Calculated properties

- Hf<sub>2</sub>FePdSb<sub>2</sub> (I-42d): DFT (r2SCAN) energy offset between the first and second valence bands 0.00 eV
- alpha-dicalcium pyrophosphate: DFT (r2SCAN) energy offset between the first and second valence bands 0.00 eV
- La<sub>3</sub>TaO<sub>7</sub> (Cmmm): DFT (r2SCAN) energy offset between the first and second valence bands 0.01 eV
- RaSiH<sub>6</sub> (R-3m): DFT (r2SCAN) energy offset between the first and second valence bands 0.38 eV
- C<sub>9</sub>H<sub>6</sub>BrNO (P2<sub>1</sub>/c): r2SCAN+rVV10 energy offset between the first and second valence bands 0.00 eV
- BiSeBr (P63mc): r2SCAN+rVV10 energy offset between the first and second valence bands 0.23 eV
- NASICON-type sodium zirconium arsenate: DFT (r2SCAN) energy offset between the first and second valence bands 0.00 eV
- Cs<sub>3</sub>PdH<sub>7</sub> (P4/mbm): DFT (r2SCAN) energy offset between the first and second valence bands 0.71 eV
- Sm<sub>3</sub>BiO<sub>3</sub> (C2/m): DFT (r2SCAN) energy offset between the first and second valence bands 0.05 eV
- magnesium tetrafluoroborate (C2/m): r2SCAN+rVV10 energy offset between the first and second valence bands 0.02 eV
- Ca3Al2N4 (C2/m): DFT (r2SCAN) energy offset between the first and second valence bands 0.37 eV
- tetragonal strontium molybdate: DFT (r2SCAN) energy offset between the first and second valence bands 0.00 eV
- SrGeAs<sub>2</sub> (I-42d): r2SCAN+rVV10 energy offset between the first and second valence bands 1.55 eV
- KPd<sub>2</sub>S<sub>3</sub> (R-3m): DFT (r2SCAN) energy offset between the first and second valence bands 0.01 eV
- Bi<sub>14</sub>O<sub>20</sub>(SO<sub>4</sub>) (Cm): DFT (r2SCAN) energy offset between the first and second valence bands 0.00 eV
- Rb<sub>3</sub>AuH<sub>6</sub> (I4/mmm): DFT (r2SCAN) energy offset between the first and second valence bands 0.33 eV
- SrZnPoO (P6<sub>3</sub>mc): DFT (r2SCAN) energy offset between the first and second valence bands 0.00 eV
- Ba<sub>3</sub>Sb<sub>2</sub>O<sub>8</sub> (R-3m): DFT (r2SCAN) energy offset between the first and second valence bands 0.00 eV
- C24H24BN (I-42m): r2SCAN+rVV10 energy offset between the first and second valence bands 0.00 eV
- CdSbCl (Ima2): r2SCAN+rVV10 energy offset between the first and second valence bands 1.29 eV
- K2MgHgF6 (Fm-3m): DFT (r2SCAN) energy offset between the first and second valence bands 0.00 eV
- TlErCr<sub>2</sub>O<sub>8</sub> (P-3m1): DFT (r2SCAN) energy offset between the first and second valence bands 0.03 eV
- lanthanum borate (Ama2): DFT (r2SCAN) energy offset between the first and second valence bands 0.49 eV
- Na<sub>10</sub>CaSi<sub>12</sub> (I-43m): DFT (r2SCAN) energy offset between the first and second valence bands 0.00 eV
- KAcZnS<sub>3</sub> (P2<sub>1</sub>/m): r2SCAN+rVV10 energy offset between the first and second valence bands 0.00 eV
- Na<sub>3</sub>TbY<sub>2</sub>Te<sub>6</sub> (C2/m): r2SCAN+rVV10 energy offset between the first and second valence bands 0.00 eV
- Rb<sub>2</sub>NaDyCl<sub>6</sub> (Fm-3m): r2SCAN+rVV10 energy offset between the first and second valence bands 0.00 eV
- Pd(PO<sub>4</sub>)(OH) (P-1): DFT (r2SCAN) energy offset between the first and second valence bands 0.29 eV
- La2OS2 (Cmc21): DFT (r2SCAN) energy offset between the first and second valence bands 0.00 eV
- BiZn<sub>2</sub>SbO<sub>6</sub> (R3): DFT (r2SCAN) energy offset between the first and second valence bands 0.60 eV
- CaIn<sub>2</sub>F<sub>8</sub> (C2/m): DFT (r2SCAN) energy offset between the first and second valence bands 0.05 eV
- silicon dioxide (P2<sub>1</sub>/c): DFT (r2SCAN) energy offset between the first and second valence bands 0.00 eV